First-principles data

Within r2SCAN, a (041) slab of strontium magnesium silicide SrMg3Si3 (Cmcm, No. 63) (Sr termination above Mg) is found to have a vacuum work function of 2.41 eV. Within r2SCAN, NaCl-type manganese mononitride (210) (MnN termination above MnN) is found to have a half the trace of the surface stress tensor (tensile positive) of 3.2 N/m. Within r2SCAN, a (101) slab of tantalum cobalt aluminum antimonide Ta2Co2AlSb (I-42d, No. 122) (half a layer of Co termination above TaSb, Co and TaAl, from the bulk band edges) is found to have an ionization energy of 4.59 eV. A neutral O vacancy in barium vanadium oxide Ba5V5O14 (C2/m, No. 12) (under O-rich conditions, 4i site with fractional coordinates 0.33, 0, 0.01) was studied in r2SCAN+U, where its change in total magnetic moment equals 0.0 μ_B. Within r2SCAN, a vacancy of Zn next to a vacancy of Zn in zinc-blende ZnSe (F-43m) (remark: v_Zn–v_Zn can rearrange into a lower defect) is found to have a metastable (-2/-1) level relative to the valence band maximum of 0.50 eV. A (010) slab of titanium zinc nitride Ti4ZnN2 (Cmcm, No. 63) (2 Ti termination above Ti) was studied in r2SCAN, where its vacuum work function equals 3.82 eV. Within r2SCAN with HSE06 band edges, interstitial O in Mg6ZrO8 (Fm-3m) (remark: further charges may be stable; The perfect crystal gains by a distortion that a defect or a carrier set off in another calculation, so it is probably unstable at 0 K, and these numbers are for the undistorted form) is found to have an unpaired-electron count n_unp at a net charge of 0 of 0.00, an unpaired-electron count n_unp at a net charge of -1 of 1 and an unpaired-electron count n_unp at a net charge of -2 of 0.00. RbGeH (P21/m) was studied in r2SCAN+rVV10, where its theoretical 1L band gap equals 0.50 eV and its theoretical minimum direct band gap of the monolayer equals 1.11 eV. Within HSE06, a Cl interstitial in AlICl6 (P2_1, No. 4) (remark: From another starting structure this defect rearranged the whole cell, so a lower form exists, its energies are upper limits, and its levels may be wrong) is found to have a (0/+1) level relative to the valence band maximum of 1.20 eV, a (0/+1) level's depth below the conduction band minimum of 2.22 eV, a (-1/0) level relative to the valence band maximum of 1.58 eV and a (-1/0) level's depth below the conduction band minimum of 1.84 eV. Within r2SCAN with HSE06 band edges, Cl replacing O in barium strontium oxide Ba4SrO5 (I4/m, No. 87) (Wyckoff 2b, (x, y, z) = (0, 0, 0.5)) is found to have a (0/+1) level relative to the valence band maximum of 3.49 eV and a (0/+1) level's depth below the conduction band minimum of 0.00 eV. Within r2SCAN with HSE06 band edges, Pm on Te's site in Ge(TeO3)2 (P21/c) (in the growth that favours it most) (remark: further charges may be stable) is found to have a formation energy (EF = Eg/2) of 2.67 eV. Within DD-RSH-CAM, an interstitial H atom in magnesium tin nitride (I-42d, No. 122) is found to have a (0/+1) level relative to the valence band maximum of 2.55 eV and a (0/+1) level's depth below the conduction band minimum of 0.03 eV. A (20-5) slab of lithium bismuth palladium oxide Li8Bi2PdO10 (C2/m, No. 12) (Li8Bi2PdO10 termination above Li8Bi2PdO10, from the bulk band edges) was studied in r2SCAN, where its ionization energy equals 5.45 eV. Within r2SCAN+rVV10, ZnSnGe2Cl8 (P-1, No. 2) is found to have a monolayer thickness between outermost atomic centers of 5.64 Å, a bulk interlayer spacing of 6.88 Å and a shortest interlayer contact of 3.20 Å. A (110) slab of chromium gallium nitride Cr3GaN (P-4m2, No. 115) (CrGaN termination above 2 Cr) was studied in r2SCAN, where its vacuum work function equals 4.27 eV. Within r2SCAN, the random-alloy phase of Sr(BixSb1−x)2O6 (x = 0.75) (P-31m, No. 162) is found to have a mixing energy of 3.5 meV atom⁻¹, a symmetric Margules parameter W of 0.084 eV per shared site, a theoretical density of 6.58 g/cm³ and a relative volume of mixing ΔV_mix/V_Vegard of 0.0 %. triclinic bismuth tantalate (01-1) (O termination above O and TaO) was studied in r2SCAN, where its specific surface energy equals 1.07 J/m2. A complex of Ga replacing Zr and La replacing Zr in monoclinic zirconia (P2_1/c, No. 14) was studied in HSE06, where its metastable (-2/-1) level relative to the valence band maximum equals 1.43 eV and its metastable (-2/-1) level's depth below the conduction band minimum equals 3.78 eV. The random-alloy phase of V3Si0.25Ir0.75 (Pm-3n, No. 223) was studied in r2SCAN, where its mean V–Si NN distance equals 2.63 Å and its mean V–Ir NN distance equals 2.65 Å. Vanadium replacing Zn in ZnSc2S4 thiospinel was studied in HSE06, where its (0/+1) level relative to the valence band maximum equals 1.43 eV and its (0/+1) level's depth below the conduction band minimum equals 0.14 eV. Within r2SCAN, a (100) slab of hafnium nickel phosphide HfNi4P2 (P4_2/mnm, No. 136) (half a layer of Hf termination above Ni) is found to have a specific surface energy of 2.32 J/m2. Within r2SCAN, the (10-11) surface of Na3As (P63/mmc) (ending in Na over 2 Na) is found to have a position of filled surface states above the valence band edge of 0.11 eV, a bulk CBM minus lowest unoccupied surface-state energy of 0.11 eV and a half the trace of the surface stress tensor (tensile positive) of 0.3 N/m. N replacing O in monoclinic bismuth titanate (Wyckoff position 2a at (0.36, 0.48, 1.0), chemical potentials most favourable to the defect) was studied in r2SCAN with HSE06 band edges, where its formation energy (EF = Eg/2) equals 2.74 eV. O replacing As in strontium arsenide SrAs (P-62m, No. 189) (4h position, fractional coordinates 1/3, 2/3, 0.21) was studied in r2SCAN+rVV10 with HSE06 band edges (remark: further charges may be stable), where its unpaired-electron count n_unp at a net charge of 0 equals 1 and its unpaired-electron count n_unp at a net charge of -1 equals 0.00. Within r2SCAN with HSE06 band edges, an O vacancy in delafossite AgScO2 (remark: further charges may be stable) is found to have an unpaired-electron count n_unp at a net charge of +2 of 0.00, an unpaired-electron count n_unp at a net charge of +1 of 1 and an unpaired-electron count n_unp at a net charge of 0 of 0.00. Within r2SCAN, barium gallate (130) (Cmc2_1, No. 36) (O (out of GaO) termination above Ga (out of GaO) and Ba) is found to have a theoretical band gap energy at the crystal face of 3.40 eV. The (010) surface of Er2ReB6 (Pbam) (ending in B over ErB and, on the other side, ending in B over B) was studied in r2SCAN, where its γ_avg equals 2.71 J/m2 and its half the trace of the mean surface stress tensor (tensile positive) equals 0.9 N/m. A (112) slab of barium aluminum silicide Ba2Al7Si (P-4m2, No. 115) (2 Al termination above Ba2Al3Si) was studied in r2SCAN, where its vacuum work function equals 3.59 eV. Within r2SCAN with HSE06 band edges, Br on S's site in SrS2 (I4/mcm) is found to have an unpaired-electron count n_unp at a net charge of +1 of 0.00, an unpaired-electron count n_unp at a net charge of 0 of 1 and an unpaired-electron count n_unp at a net charge of -1 of 0.00. A Bi vacancy in NdBi2O4Br (P4/mmm, No. 123) was studied in r2SCAN with HSE06 band edges, where its unpaired-electron count n_unp at a net charge of +1 equals 2, its unpaired-electron count n_unp at a net charge of 0 equals 1, its unpaired-electron count n_unp at a net charge of -1 equals 0.00 and its unpaired-electron count n_unp at a net charge of -3 equals 0.00. Within r2SCAN+rVV10 with HSE06 band edges, antisite Te on the Ge sublattice in Ge8Te7Se (R3m, No. 160) (position 3a, x/a = 0, y/b = 0, z/c = 0.5) (remark: further charges may be stable) is found to have a 0–0 transition energy for hole capture starting from charge state 0 of 0.33 eV, a Franck–Condon shift for hole capture at charge 0 of 0.08 eV, a PL peak position for radiative hole capture by the 0 charge state of 0.25 eV and a full width at half maximum of the emission band at 300 K for hole capture at charge 0 of 0.16 eV. The (100) surface of GaSi64 (P-43m) (ending in Si (out of 8 Si) over 8 Si, 8 Si, 8 Si, 8 Si, 8 Si and 8 Si and, on the other side, ending in 7 Si (out of 8 Si) over GaSi8, 8 Si and 8 Si) was studied in r2SCAN, where its γ_avg equals 1.35 J/m2 and its half the trace of the mean surface stress tensor (tensile positive) equals 0.9 N/m.